GLLB-SC gives ordered WSe₀.₅Te₁.₅ (#156) (biaxially strained by -2.4% in the (0001) plane) a calculated band gap of 1.1 eV.
AM05 predicts that HfGeN₂ (#123) has an average DOS within approximately ±0.2 eV of the Fermi level of 0.363 states/eV per atom and a mean Fermi speed of 7.261 10⁵ m/s.
PBE gives Co20Ga3C6 (Fm-3m) a volume per atom of 10 Å³ per atom.
r²SCAN+D3(BJ) predicts that ordered W₀.₅Mo₀.₅S₁.₇₅Se₀.₂₅ (#156) (under 1 GPa pressure) has a lattice constant a of 3.176 Å, a lattice parameter c of 24.53 Å, a volumetric mass density of 6.687 g cm⁻³, a mean nearest-neighbour (NN) spacing of 2.411 Å, a minimum distance from S to its nearest neighbors of 2.398 Å and a longest S bond length in the first coordination shell of 2.405 Å.
PBEsol gives CdBaAsF (#129) (+2% [001] uniaxial strain) (remark: without LO-TO splitting) a highest optical phonon frequency at Γ of 249 cm-1.
MACE-MPA-0 (machine-learned potential) gives CdSiN₂ (#160) (under 4 GPa pressure) (remark: without LO-TO splitting) a highest optical phonon frequency at Γ of 1004 cm-1.
HSE06 predicts that V₂PbBaSe₆ (#187) has a net magnetization of 0.2 μ_B/atom.
MACE-MPA-0+D3(BJ) (machine-learned potential) gives MoSSe (P-6m2) a volume per atom of 19 Å³ per atom.
LDA predicts that GeSiO4 (C2) has a volume per atom of 14 Å³ per atom.
PBE gives W₃SO₁₂ (#47) an average DOS within approximately ±0.4 eV of the Fermi level of 0.209 states/eV per atom.
optB88-vdW predicts that Cs3Sr (Pm-3m) (on the lattice of Rb3Sr) has a single-crystal elastic constant C44 of 3.85 GPa and a Poisson's ratio (Hill) of 0.268.
vdW-DF-cx gives TiSiO₄ (#51) a volume per atom of 21 Å³ per atom.
PBEsol predicts that Sc2GaAlO6 (P-6m2) (+2.4% uniaxial strain along [11-20]) has a calculated Eg^dir of 3.370 eV.
WC predicts that cementite (Fe₃C) (#62) has an average DOS within approximately ±0.4 eV of the Fermi level of 0.841 states/eV per atom, a spin polarisation near the Fermi level of -27.18 % and a highest spin moment of any atom of 2.044 Bohr magnetons.
Measurements on unstrained AlN (P63mc) find an electronic permittivity of 4.6. PBE gives wurtzite AlN (#186) (-0.5% [0001] uniaxial strain) an orientationally averaged electronic relative permittivity εr,∞ of 4.468.
PBEsol gives ScTlTe₂ (#123) an E_form of -0.4 eV per atom.